DFT results

With HISS, we obtain for cubic Nb7Ru (space group Im-3m, no. 229) (+4.5% uniaxial strain along [001]) a mean atomic volume of 17.4 A^3/atom.
With DFT-r2SCAN, we obtain for orthorhombic NbPdSi (space group Pnma, no. 62) (+1% uniaxial strain along [100]) a mean atomic volume of 15.1 A^3/atom.